Computed values

Task: estimate the HSE06 result for RhCu2Ga (space group P4/mmm) (remark: without LO-TO splitting).
Answer: highest Γ-point phonon frequency 238 cm-1

Q: What does PBEsol give for ZnPt2Y3 (space group P4/mmm) (on the lattice of Y3Co2Zn) (remark: without LO-TO splitting)?
A: The highest Γ-point phonon frequency is 204 cm-1.

Q: What does HSE06 give for Cu4NiTa (space group F-43m) (on the lattice of TaPtCu4) (remark: without LO-TO splitting)?
A: The highest Γ-point phonon frequency is 375 cm-1.

Task: estimate the r2SCAN result for Au3In (space group I4/mmm) (remark: without LO-TO splitting).
Answer: highest Γ-point phonon frequency 134 cm-1

Q: What does PBEsol give for In4AsPSb2 (space group I-4) (-1% uniaxial strain along [001]) (remark: without LO-TO splitting)?
A: The highest Γ-point phonon frequency is 299 cm-1.

Task: estimate the HSE06 result for Ga6P2As3Sb (space group P-4m2) (+2% biaxial strain in the (001) plane) (remark: without LO-TO splitting).
Answer: highest Γ-point phonon frequency 352 cm-1

Q: What does PET-MAD-S 1.6 (machine-learned potential) give for Zn3Hg2MgS6 (space group P3m1) (remark: without LO-TO splitting)?
A: The highest Γ-point phonon frequency is 388 cm-1.

Task: estimate the PBEsol result for Pd2La2O3N (space group Fmmm) (remark: without LO-TO splitting).
Answer: highest Γ-point phonon frequency 679 cm-1

Q: What does HSE03 give for Hf4N (space group Pm-3m) (-1.5% uniaxial strain along [001]) (remark: without LO-TO splitting)?
A: The highest Γ-point phonon frequency is 512 cm-1.

Q: What does PBEsol give for Al2ZnCuY (space group I4mm) (remark: without LO-TO splitting)?
A: The highest Γ-point phonon frequency is 320 cm-1.

Task: estimate the rVV10 result for InNaP2Se3S3 (space group P1) (remark: without LO-TO splitting).
Answer: highest Γ-point phonon frequency 521 cm-1

Q: What does LDA give for Cu2Ni (space group P-3m1) (+2.25% uniaxial strain along [11-20]) (remark: without LO-TO splitting)?
A: The highest Γ-point phonon frequency is 274 cm-1.

Task: estimate the MACE-MPA-0+D3(BJ) (machine-learned potential) result for InSiTe3 (space group P-31m) (remark: without LO-TO splitting).
Answer: highest Γ-point phonon frequency 492 cm-1

Task: estimate the SevenNet-0 (machine-learned potential) result for GaAlMn2LaC (space group P4mm) (remark: without LO-TO splitting).
Answer: highest Γ-point phonon frequency 562 cm-1

Task: estimate the PBEsol result for WVNbZr (space group F-43m) (remark: without LO-TO splitting).
Answer: highest Γ-point phonon frequency 222 cm-1

Q: What does PET-OMat-S (machine-learned potential) give for Ir2Si (space group P-62m) (remark: without LO-TO splitting)?
A: The highest Γ-point phonon frequency is 443 cm-1.

Q: What does PBEsol give for Zn2Sn2As3Sb (space group C2) (-2.4% biaxial strain in the (001) plane, other dimensions held) (remark: without LO-TO splitting)?
A: The highest Γ-point phonon frequency is 255 cm-1.

Task: estimate the HSE06 result for Al2W (space group Cmcm) (remark: without LO-TO splitting).
Answer: highest Γ-point phonon frequency 434 cm-1

Q: What does Stillinger-Weber (force field) give for ordered Cd0.6Hg0.4S0.2Se0.8 (space group R3m) (remark: without LO-TO splitting)?
A: The highest Γ-point phonon frequency is 357 cm-1.

Task: estimate the PET-OMat-S (machine-learned potential) result for PtPdNb (space group I4mm) (remark: without LO-TO splitting).
Answer: highest Γ-point phonon frequency 193 cm-1

Task: estimate the r2SCAN+D3(BJ) result for ordered Sn0.5Ge0.5Se2 (space group C2/m) (+0.75% biaxial strain in the (100) plane) (remark: without LO-TO splitting).
Answer: highest Γ-point phonon frequency 269 cm-1

Task: estimate the HSE06 result for cubic MoBaO3 (-2% uniaxial strain along [111]) (remark: without LO-TO splitting).
Answer: highest Γ-point phonon frequency 559 cm-1

Q: What does PBEsol give for Ti2TaSiC4 (space group P3m1) (-1.6% uniaxial strain along [0001]) (remark: without LO-TO splitting)?
A: The highest Γ-point phonon frequency is 757 cm-1.

Q: What does PBEsol give for InYSe2 (space group Amm2) (remark: without LO-TO splitting)?
A: The highest Γ-point phonon frequency is 208 cm-1.